gas-phase reaction CoCp2 + SiH(NH2)3 → CoHCp + Si(NH2)3(cyclo[CHCHCHCHCH]), second reactant: a molecular model of a hydride on nitride; surface modeled: silicon nitride
functional: PW6B95-D3(BJ)//ωB97X-D3(BJ)
remark: not checked against measurements; the saddle lies below the separated products; another of the model's groups binds in the highest saddle, which may lie too low
Δ‡H at 298 K (quartet path, vs. separated reactants): 95.5 kJ mol⁻¹

Al(CH₂CHCH₂)(C₂H₅)(ads) → Al(CH₂CHCH₂)(ads) + C₂H₅(ads) on mixed-terminated (Al/Rh) RhAl(110)
functional: rev-vdW-DF2
remark: this method missed its lab check; a bond is so stretched that an adsorbate may be little more than its pieces; the path may not begin at the reactant's pose
barrier height from the adsorbed reactant to the transition state: 0.98 eV

CoAl [Pm3̄m, No. 221], freestanding (110) thin film (t = 0.4 nm), 2 atomic layers
functional: RPBE on rescaled PBEsol geometries
remark: not checked against measurements
per-atom excess energy E_exc vs. bulk (0 K): 0.760 eV per atom
excess energy per unit nominal surface area at 0 K: 2.09 J m⁻²

gaseous WO2(NH2)⁺, cation of: amidodioxotungsten
functional: ωB97M-V//ωB97X-D3(BJ)
lowest-energy spin multiplicity: 1

amorphous InGaZnO4, O atom (bonded to 1 In and 3 Zn; 2.65 Å from the defect) at an O vacancy holding one H (charge -1; as H on metal; the missing O was bonded to 1 In and 3 Zn; nearest metals Zn at 1.7 Å, Zn at 1.9 Å, Zn at 2.6 Å, In at 3.1 Å and Ga at 3.3 Å)
functional: r2SCAN
remark: not checked against measurements; a learned potential made the glass; metals trap two of the electrons, and in HSE06 such forms are almost never as stable as charge +1; without the cell's charged background, about 0.2 eV higher per unit of positive charge; with the core hole its sign may differ
initial-state O 1s core-level shift (CLS) from the mean O binding energy in the defect-free film: -0.06 eV
defect-induced initial-state shift in the O 1s binding energy of the same atom: 0.43 eV

MoCl₅ on Si(111) terminated by one CH₃ group per surface Si atom, coverage 0.87 per nm², intact
functional: RPBE-D3//r2SCAN+rVV10
remark: not checked against measurements; the gap nearly closes, so it's sensitive to the cell and method
energy of adsorption, negative when adsorption is favorable: -0.82 eV

gas-phase W(CO)₂(NO) fragmentation yielding W(CO)₂ and NO
functional: ωB97M-V//ωB97X-D3(BJ)
remark: not checked against measurements; unsure, as CCSD(T) disagrees
0 K bond dissociation energy: 2.95 eV

reaction Co(CH3CH(CH3)NCHCNCH(CH3)CH3)(iPr-dad)* → Co(iPr-dad)* + CH3CH(CH3)NCHCNCH(CH3)CH3* on Si-terminated CoSi2(111), iPr-dad: 1,4-diisopropyl-1,4-diazabutadiene
functional: harmonic transition-state theory on r2SCAN+rVV10//rev-vdW-DF2
remark: the same calculation in rev-vdW-DF2 missed its lab check on barriers; close to its periodic image, so may depend on the cell's size; the barrier may be too low, as DFT didn't follow the whole path; the barrier may be far too high, as the path may not begin at the reactant's lowest pose; DFT didn't follow the whole path
log10 of the rate constant of the forward reaction in s⁻¹ at 200 °C: 3.2
log10 of the rate constant of the forward reaction in s⁻¹ at 300 °C: 4.9
log10 of the rate constant of the forward reaction in s⁻¹ at 400 °C: 6.1

oxygen vacancy in amorphous mixed In–Ga oxide, metal ratio In:Ga = 1:2, 180-atom sample no. 6
functional: HISS + transition-state theory with r2SCAN prefactors
remark: a learned potential made the glass; not checked against measurements; the highest saddle's energy is only estimated; corrected for the glass's own relaxation
lg(D / cm² s⁻¹) at 100 °C for q = +2: -25.1
lg(D / cm² s⁻¹) at 200 °C for q = +2: -19.9
lg(D / cm² s⁻¹) at 300 °C for q = +2: -16.5
lg(D / cm² s⁻¹) at 400 °C for q = +2: -14.1

the reaction CH3NH2* → CH2NH2* + H* on W(110)
functional: rev-vdW-DF2
C-H bond length in the transition state (breaking bond): 1.47 Å
TS imaginary mode frequency with a frozen slab (absolute value): 1052 cm⁻¹
Bader charge on the adsorbate in the transition state (net): -0.27 e
ZPE correction to the forward barrier: -0.17 eV

Ruddlesden-Popper Sr₃Ti₂O₇ with Sr-site Ca substitution (x = 2/2 per formula unit), lowest arrangement found, stress-free, space group Cc, the ideal Ruddlesden-Popper cell's axes a ≤ b
functional: PBEsol on r2SCAN+rVV10 geometries
remark: this method missed its lab check
electronic contribution to the permittivity along a: 5.50
ion-clamped dielectric constant along b: 5.50
optical dielectric constant along the c axis: 5.26

Ni₂Al₃ [P3̄m1, No. 164], Ni_Al–V_Al defect complex
functional: RPBE + transition-state theory with r2SCAN vibrations
remark: the same calculation in r2SCAN missed its lab check on diffusion in compounds; its lowest form is Ni vacancy plus 2 × Ni on Al's site; a lower path may exist
lg D of the migrating defect in the [001] direction (c axis), D in cm² s⁻¹, 300 °C: -13.8

reaction Rh(Me-amd)(CO)2(g) + 5/2 O3(g) → Rh(s) + 2 HCN(g) + 3 CO(g) + 5/2 O2(g) + CH4(g) + 3/2 H2O(g), Me-amd: N,N'-dimethylacetamidinate
functional: ωB97M(2) with measured sublimation enthalpies
remark: the same calculation in ωB97M-V missed its lab check
heat of reaction at 298 K (ΔH): -7.17 eV

gas-phase ion-pair formation e⁻ + Ru(Me-amd)2(CO) → Ru(Me-amd)(CO)⁺ + Me-amd⁻ + e⁻, Me-amd: N,N'-dimethylacetamidinato
functional: r2SCAN-D4//ωB97X-D3(BJ)
remark: not checked against measurements
reaction threshold energy from thermochemistry at 0 K: 8.40 eV

electron-attachment-induced cleavage of vapor-phase Rh(O)H into neutral RhO and the atomic hydrogen anion
functional: CCSD(T)//ωB97X-D3(BJ)
remark: not checked against measurements; some of this molecule's thresholds have a large triples correction
reaction threshold energy from thermochemistry at 0 K: 1.87 eV

amorphous In-Ga-Zn oxide (In:Ga:Zn = 5:1:3), Ga atom (bonded to 5 O; 2.50 Å from the defect) at an O vacancy (charge +2; the missing O was bonded to 3 In and 1 Ga; nearest metals In at 2.3 Å, In at 2.3 Å, Ga at 2.5 Å, In at 2.6 Å and In at 3.4 Å)
functional: LAK on r2SCAN geometries
remark: such values missed their lab check; a learned potential made the glass
C_Q (e²qQ/h) of ⁷¹Ga: 18.6 MHz

indium interstitial in amorphous InGaZnO₄, charge +3, mean over cells
functional: r2SCAN+rVV10 on r2SCAN geometries
remark: not checked against measurements; a learned potential made the glass; a lower path may be missing
diffusion barrier for 10 Å of travel starting at the global-minimum site: 2.87 eV

gas-phase ion-pair formation e⁻ + W(NtBu) → W⁻ + NtBu⁺ (rearranged) + e⁻
functional: CCSD(T)//ωB97X-D3(BJ)
remark: not checked against measurements; some of this molecule's thresholds have a large triples correction
reaction threshold energy from thermochemistry at 0 K: 10.62 eV

ZrO₂ in the tetragonal P42/nmc phase with 12.5% lutetium and 12.5% niobium substitution on the cation sublattice, stress-free, one quasi-random Zr24Lu4Nb4O64 cell
functional: r2SCAN+rVV10
remark: this method missed its lab check
tr(ε^S)/3 (static, relative): 36.5
smallest principal value of ε_r^S (static): 21.8
ε_2^S (static, ε_1^S ≤ ε_2^S ≤ ε_3^S, principal values): 41.6
ε_max^S (static, largest principal value): 46.0

gaseous WF3(OH)⁺, doublet, cation of: trifluoro(hydroxo)tungsten
functional: ωB97X-D3(BJ)
stockholder (Hirshfeld) charge on W: 1.19 e
Hirshfeld charge q(F) per atom: -0.09 e
charge on the hydroxy group from Hirshfeld population analysis: 0.09 e
Hirshfeld spin population on the W atom: 0.81
Hirshfeld N_α − N_β for each F atom: 0.04
spin population (Hirshfeld) of the hydroxido ligand: 0.05

(010)-oriented NiSi (Pnma axes, b shortest) with 14.2 chlorine atoms per square nanometer adsorbed on its previously bare surface, 1.13 nm² cell
functional: r2SCAN+rVV10
remark: a rebuilt layer, which a real surface needn't reach; from a provisional projection; the starting surface has a lower form
initial-state average ICOHP of the back bonds to Si left unbroken, for surface Ni that gains 1 added Cl neighbours: -1.99 eV
average Ni-Si back-bond ICOHP after surface modification (unbroken bonds, surface Ni with 1 added Cl): -2.07 eV

gaseous titanium tetraiodide (TiI4), Ti atom (bonded to 4 I), isolated molecule
functional: PBEsol ΔSCF on r2SCAN+rVV10 geometries
remark: its calibration, in a metal, may not carry over; less sure for a transition metal in a compound
titanium 2p3/2 ionisation energy referred to the vacuum level and calibrated against one measured line: 462.82 eV

Y3GaC [Pm-3m], r2SCAN structure
functional: r2SCAN + spin-orbit coupling + Boltzmann transport with a constant mean free path
remark: the same calculation in r2SCAN missed its lab check; its Fermi surface is small, so slight doping could change this greatly
single-band carrier concentration at 295 K from the absolute value of the mean R_H: 0.0325 ×10²² cm⁻³
Hall mobility at 295 K normalized to a 1 nm mean free path: 6.29 cm² V⁻¹ s⁻¹

AlN, Zr_Al, net spin 1 μB at charge 0 and 2 μB at charge -1
functional: r2SCAN
configuration coordinate displacement ΔQ for the 0/-1 transition: 1.67 amu^½ Å
largest single-atom relaxation between charge states 0 and -1: 0.15 Å